First-principles data

Formula  Symmetry  Case  Theory  Remark  Result
TiSi2O6  C2  -2.4% biaxial strain in the (001) plane, other dimensions held  PBE0  -  calculated bandgap energy 6.92 eV
Sn3GeSSe7  -  sheet, both in-plane lattice constants changed by -1%  HSE06+D3(BJ)  doubtful  electron affinity χ 5.19 eV
InGaAsN  Pmm2  -  PBEsol  -  volume per atom 18.6 Å3/atom
Ge8SSe7  Cm  ε_[010] = -1.5%, uniaxial  HSE06@PBE  -  calculated min. direct gap 1.419 eV